Al3Sc in Pm-3m, No. 221, C trapped at a vacancy of Sc, C with 4 Al and 1 Sc neighbors / RPBE on rescaled r2SCAN geometries (remark: not checked against measurements; a site further from the vacancy may bind it more) / binding energy of interstitial carbon to the vacancy excluding ZPE (positive for attraction) -0.17 eV / zero-point-corrected vacancy binding energy E_bind of interstitial C (ZPE from r2SCAN, positive when binding is favorable) -0.16 eV
Ni3Al in Pm-3m, No. 221, C trapped at a vacancy of Al, C coordinated by 6 Ni / r2SCAN+rVV10 on rescaled r2SCAN geometries (remark: not checked against measurements; run without spin, though r2SCAN would give the crystal moments) / binding energy of interstitial carbon to the vacancy excluding ZPE (positive for attraction) 0.19 eV / zero-point-corrected vacancy binding energy E_bind of interstitial C (ZPE from r2SCAN, positive when binding is favorable) 0.19 eV